(101)-oriented α-cristobalite SiO2 with 4.9 single surface silanol groups per square nanometer, etch step (*NH)(*O)2SiF + CH3F(g) → (*NH)(*O)SiF2 + *OCH3 (CH3F breaking the Si-O back bond; NH in place of one of the site's O neighbours), 1.63 nm² cell
functional: transition-state theory on HSE06-D3(BJ)//r2SCAN+rVV10 with a CCSD(T) cluster correction
remark: r2SCAN+rVV10 missed its lab check on barriers
log10 of the elementary-step rate per free surface site in s⁻¹ from the gas at p = 1 Torr and T = 25 °C: -53.1
log10 of the elementary-step rate per free surface site in s⁻¹ from the gas at p = 1 Torr and T = 250 °C: -29.8
log10 of the elementary-step rate per free surface site in s⁻¹ from the gas at p = 1 Torr and T = 600 °C: -17.1
log10 of the elementary-step rate constant in s⁻¹ from the adsorbed state at T = 25 °C: -49.2
log10 of the elementary-step rate constant in s⁻¹ from the adsorbed state at T = 250 °C: -23.4
log10 of the elementary-step rate constant in s⁻¹ from the adsorbed state at T = 600 °C: -9.6

underdense amorphous InGaZnO4 of density 4.75 g/cm³, O atom (bonded to 3 In; 2.03 Å from the defect) at interstitial H (charge +1; as a hydroxyl; nearest metals Ga at 2.5 Å, In at 2.8 Å, In at 2.9 Å, In at 3.0 Å and In at 3.0 Å)
functional: r²SCAN
remark: not checked against measurements; a learned potential made the glass; includes a lasting rearrangement of the glass; without the cell's charged background, about 0.2 eV higher per unit of positive charge; with the core hole its sign may differ
O 1s BE shift (initial state only) vs. mean O BE of the defect-free film: 0.06 eV
O 1s binding energy shift in the initial-state approximation, relative to the same atom without the defect: 0.46 eV